DFT results

Task: estimate the optB88-vdW//rev-vdW-DF2 result for the reaction Ir(C2H4)2(acac)(g) + 3 NH3(g) → Ir(s) + 2 C2H4(g) + 3 HCN(g) + 2 CO(g) + 13/2 H2(g) (acac: acetylacetonate) (remark: this method missed its lab check, putting depositions too far uphill).
Answer: reaction energy without zero-point or thermal corrections 8.94 eV, ΔG_rxn (200 °C, each gas at 1 bar) 0.85 eV, ΔG_rxn (300 °C, each gas at 1 bar) -0.47 eV and ΔG_rxn (400 °C, each gas at 1 bar) -1.81 eV

Q: What does rev-vdW-DF2 give for H scission step SiH3OC(CH3)(CHC(CH3)(O))* → SiH2OC(CH3)(CHC(CH3)(O))* + H* on the (10-15) facet of Ru (remark: this method missed its lab check; it probably has a faster way to split; no saddle, as the path falls straight to the products; a reactant or product has no intact minimum)?
A: The apparent activation energy along the proposed path, relative to the reactant in the gas phase is -1.52 eV.

Q: What does rev-vdW-DF2 on r²SCAN+rVV10 geometries give for the reaction Si-O + H2 → Si-H + H-O of one molecule with one Si-O bond in carbon-doped oxide (SiCOH) with two CH3 for every three Si (amorphous Si27C18O45H54 model) (attack at the Si of one SiO3C1 unit, 1.64 Å bond taken as typical, leaving O shared by 2 Si with a bridging angle of 138°) (remark: not checked against measurements; the glass is a bond-switching model)?
A: The energy of the pre-reaction complex relative to the gas-phase molecule and the bare glass is -0.06 eV.

Q: What does transition-state theory on r²SCAN-D4//PBE0-D3(BJ) give for the gas-phase reaction SiH2(NMe2)2 → Si(NMe2)2 + H2 (remark: not checked against measurements)?
A: The log10 of the high-pressure-limit rate constant in s⁻¹ at 200 °C is -18.2, the log10 of the high-pressure-limit rate constant in s⁻¹ at 300 °C is -12.6 and the log10 of the high-pressure-limit rate constant in s⁻¹ at 400 °C is -8.7.

Q: What does PBE0-D3(BJ) give for gaseous [AlMe2(SH)]2?
A: The central-atom-to-ligand Al-C distance is 1.951 Å, the central-atom-to-ligand Al-S distance is 2.384 Å, the intrinsic atomic orbital (IAO) charge of the central Al atom is 0.93 e, the Bader charge of the central Al atom is 2.31 e and the distance between the two central atoms is 3.177 Å.

Q: What does ωB97M-V/SMD//B3LYP-D4 give for the intermediate in the aqueous cleavage of the Si-Si bond of Si(OH)3-SiH2BH3⁻ (a cluster model of boron-doped silicon) by HF (3 further explicit waters, etchant at 1 mol/L, associative path; at this point: adduct)?
A: The WBI(Si–Si_leaving) is 0.89, the IAO atomic charge at the Si centre is 1.52 e, the leaving-silicon IAO charge is 0.23 e and the new-bond Si–F Wiberg index is 0.42.

Task: estimate the r2SCAN result for shear displacement by [0001] across the (10-10) plane in elemental silicon [P63/mmc] (interplanar spacing 2.21 Å at the slip plane).
Answer: length of the slip vector, b 6.342 Å

Task: estimate the HSE06 result for the H interstitial at the a-SiO2/a-InGaZnO4 interface, structural model 2 (site in a-SiO2 at 4.0 Å from interface no. 2, bound to 1 O in the +1 state and to 1 Si in the -1 state) (remark: one site in one model).
Answer: total spin magnetization in charge state 0 1 Bohr magnetons, IAO charge of the H atom, charge state 0 0.01 e and Hirshfeld spin population of the most spin-polarized atom, H, charge state 0 0.85 Bohr magnetons